First-principles data

formula  symmetry  functional  result
sodium strontium thorium sulfide (Na₂Sr₃ThS₆)  C2/m  r2SCAN+rVV10  electrons per atom (filled shells, Th 6d) 2.3; electrons per atom (filled shells, Th 5f) 0.6; band centre from the valence band top (filled shells, Th 5f) -0.67 eV; electrons per atom (filled shells, S 3p) 5.2; band centre from the valence band top (filled shells, S 3p) -1.02 eV
calcium indium aluminum sulfide (CaInAlS₄)  Cmcm  r²SCAN  electrons per atom (filled shells, In 5s) 0.9; band centre from the valence band top (filled shells, In 5s) -6.27 eV; electrons per atom (filled shells, In 5p) 1.5; electrons per atom (filled shells, Al 3p) 1.6; electrons per atom (filled shells, S 3p) 4.9; band centre from the valence band top (filled shells, S 3p) -2.28 eV